Calculated properties

PBEsol ΔSCF on r²SCAN+rVV10 geometries run on α-cristobalite SiO2(101) surface with 4.9 single silanol groups per nm², N atom (in C8H19HfN2; bonded to 2 C and Hf; accepting an H bond from O) of the adsorbed product of the step O-Hf(NEt2)3* → O-Hf(NEt2)(NEtCHMe)* + HNEt2 (earlier: Hf(NEt2)4 binds at O-H and loses NEt2 as HNEt2), at a coverage of 0.61/nm² (remark: not checked against measurements; the product may have lower forms) finished: core-level N 1s binding-energy shift (relative to N bonded to 2 C and Hf in gaseous Hf(NEt2)4) = 0.40 eV